Calculations on the gas-phase reaction Al(CH3CH(CH2)CH3)Cl2 → AlHCl2 + CH3C(CH2)CH3 with optB88-vdW//PBE0-D3(BJ) (remark: the same calculation in ωB97M-V missed its lab check on main-group barriers; the saddle lies below the separated products) yield a ΔH‡(298 K), single step of 100.5 kJ mol⁻¹.
Calculations on the reaction N-H* + HfCp(OMe)3 → N-Hf(C5H5)(OMe)2* + MeOH (HfCp(OMe)3 = (cyclopentadienyl)trimethoxohafnium) at a full inhibitor layer of acetylacetone (enol) (bound by Hacac + NH2* → C5H7O2* + NH3; 3.4 per nm²) on amorphous Si₃N₄ with 4.3×10¹⁴ cm⁻² NH₂ and 4.3×10¹⁴ cm⁻² NH (1.16 nm² cell) with ωB97M-V//r²SCAN+rVV10 (remark: not checked against measurements; from a constrained structure, not a true saddle; its edge-sharing tetrahedra may be unusually reactive; one patch of a glass that a learned potential made; the slab has a lower form) yield a transition-state energy referenced to the reactants at infinite separation of 3.49 eV, a reaction barrier from the adsorbed state of 4.42 eV and a transition-state destabilization by the inhibitor (positive if raised), inhibited minus uninhibited surface at their respective best sites of 4.10 eV.